crystal; system; theory; remark; ΔE_rxn (separated reactants → adsorbed products) [eV]
Mo (110), bare; "reaction MoO2Cl2 → MoO2Cl* + Cl* at a full inhibitor layer of benzotriazole (bound by benzotriazole → C6H5N3*; 2.0 per nm²), less one molecule per cell,, slab cell with a surface area of 1.54 nm²"; optB88-vdW//r2SCAN+rVV10; not checked against measurements; -5.03